Simulation summary

BaAuSb (space group P6₃/mmc); DFT (PBEsol); bulk modulus 52 GPa
IrO₂ (space group P4₂/mnm), external pressure of 9 GPa; PET-OMAD-S (machine-learned potential); bulk modulus 325 GPa
B2 BePd; DFT (PBEsol); bulk modulus 194 GPa
Ga2AlP3 (space group I-4m2); DFT (PBEsol); bulk modulus 86 GPa
GaAl₂AsSb₂ (space group I4̄m2); PET-OMAD-S+D3(BJ) (machine-learned potential); bulk modulus 60 GPa
ZnIn₂ (space group Fm3̄m); DFT (PBEsol); bulk modulus 50 GPa
HfTa3C4 (space group P4/mmm); DFT (r2SCAN); bulk modulus 312 GPa
NiCuAl₂ (space group R3m); PET-OMAD-S (machine-learned potential); bulk modulus 119 GPa